First-principles data

Formula  Symmetry  Case  measured  Theory  Calculated band gap [eV]
rhombohedral Nb2VN3  R32  +2.4% uniaxial strain along [1-100], other dimensions held  -  WC  0.00
stibnite (Sb2S3)  -  -1.5% biaxial strain in the (100) plane  unstrained Sb2S3 (Pnma): band gap 1.62 eV  HSE06+D3(BJ)  1.82
Hg2Zn2STe3  Pmmm  -  -  r2SCAN  0.00
rhombohedral Mg3WO6  R3  -  -  optB88-vdW  3.16
LaRuSi2  Cmcm  -  -  PBEsol+DMFT  0.00
cubic KTaO3  Pm-3m  started as P4mm  band gap 3.5 eV (n-type)  HSE06  3.47
rhombohedral Hg3Be2S5  R3m  -  -  HSE06  1.03
Cs2PbZn2S4  C2/m  +1.6% biaxial strain in the (001) plane, other dimensions held  -  r2SCAN-L  1.76
tetragonal Mg4Sb2N  I4/mmm  on the lattice of Mg4Bi2N  -  TM  0.00
InCrFBrCl  Pmm2  no spin  -  r2SCAN  0.00
monoclinic C8H6S2  P21/c  +1.5% uniaxial strain along [001]  -  SCC-DFTB+LJ (tight binding)  2.68
orthorhombic C8O4Te2  Pnnm  -  -  r2SCAN+D4  0.90